{"formula": "Ir2Pb", "sg": "Pnma, #62", "case": "at the lattice parameters of Ir2Sn", "xc": "SevenNet-0 (machine-learned potential)", "bulk modulus B [GPa]": 210}
{"formula": "Al2RuCu2", "sg": "I4/mmm, #139", "xc": "MACE-MPA-0 (machine-learned potential)", "bulk modulus B [GPa]": 155}